[r2SCAN, intrinsic part, bands filled at 300 K] U2Mo (P6/mmm): SHC for spin along the spin-current direction (r2SCAN) = 1258 ħ/e S/cm, spin Hall conductivity (r2SCAN) = -1487 ħ/e S/cm